Computed values

Compound; System; Functional; Remark; Relative energy ΔE (reference: AbC AcB stacking) [meV per unit cell]; Interlayer spacing d (between the facing atomic planes) [Å]
midpoint configuration between AbC AcB and AbC BaC in antiparallel-stacked bilayer SnSe2; +2% in-plane biaxial strain, sites labeled bottom to top, uppercase for anions and lowercase for cations; r2SCAN+rVV10; not checked against measurements; 23.08; 3.200